DFT results

| Compound | Symmetry | Theory | Formation enthalpy [eV atom⁻¹] | observed |
|---|---|---|---|---|
| cubic Ca6MoO8 | #225 | r2SCAN | -3.00 | - |
| monoclinic RbAgHfTe3 | #11 | r2SCAN | -0.93 | - |
| Ta2AlC MAX phase | #194 | r2SCAN | -0.59 | - |
| triclinic Hg3MoO6 | #2 | r²SCAN+rVV10 | -1.10 | - |
| AgMgInSe3 | C2221 | r2SCAN | -0.84 | - |
| orthorhombic Ag2GeTe2Se | #44 | r²SCAN+rVV10 | -0.07 | - |
| rhombohedral ZrBr (zirconium monobromide) | #166 | r²SCAN+D4 | -1.18 | - |
| matlockite-type bismuth chloride oxide | - | HSE06+D3 | -1.35 | formation enthalpy = -366.9 kJ/mol (298.15 K) |